Simulation summary

InGaZnO4 (amorphous, low density, 5.24 g/cm³), hydroxyl's O at interstitial H (charge +1) by r2SCAN with half a core hole (remark: such values missed their lab check; a learned potential made the glass; some sites aren't minima in HSE06; some sites include a lasting rearrangement of the glass) -> O K-edge XAS onset energy averaged over 16 sites (at a cross section of 0.25 Mb, broadened by 1 eV, aligned to the experimental ZnO peak) 533.74 eV, O K-edge XANES onset energy (minimum across 16 sites, 0.25 Mb cross-section criterion, 1 eV broadening, energy scale aligned with the measured ZnO peak) 532.71 eV, onset energy E_onset of the O K absorption edge at 0.25 Mb (largest of 16 site values, 1 eV broadening, calibrated against the measured ZnO peak) 534.46 eV, standard deviation (1σ) of the O K-edge absorption onset over 16 sites 0.50 eV, photon energy at which the O K-edge cross-section first reaches 0.25 Mb, averaged over the 3 sites bonded to 1 Ga and 1 Zn (1 eV broadening, calibrated to the measured ZnO peak) 534.22 eV, photon energy at which the O K-edge cross-section first reaches 0.25 Mb, averaged over the 3 sites bonded to 2 In and 1 Zn (1 eV broadening, calibrated to the measured ZnO peak) 533.40 eV